crystal  symmetry  case  functional  remark  result
Hg2Na(10-11) slab  P6/mmm  slab thickness = 10.7 Å  DFT (PBEsol)  -  E_vac − EF 3.40 eV
Sr2PdO3  Immm  (010) surface, 4.0 Å film  HSE06 hybrid DFT  -  theoretical band-gap energy 2.11 eV
GeHfN8Si4  Pm  -  DFT (PBE)  doubtful  directionally averaged hole effective mass (harmonic mean) 1.347 m_e
LiNaNbO6Ta  R3  -  DFT (PBEsol)  -  me* 1.14 m_e
PbCl2-type ThS2  Pnma  (001) surface, 4.3 Å film  r2SCAN+D3(BJ)  -  E_vac − E_VBM 7.14 eV
Ge2N4Si  Imma  -  r2SCAN+D3(BJ)  doubtful: it includes the strain energy of another functional's geometry  formation enthalpy -0.53 eV atom⁻¹
As3Ga2In  P3m1  neutral indium on the gallium site (In(Ga)) (site 2 of 2), vs. pure elements, 24 atoms/cell  PET-OMat-S (machine-learned potential)  -  formation enthalpy 0.22 eV
C2GePb3(11-20) slab  P3m1  slab thickness = 4.0 Å  r2SCAN meta-GGA  doubtful: it includes the strain energy of another functional's geometry  surface energy γ 0.62 J/m2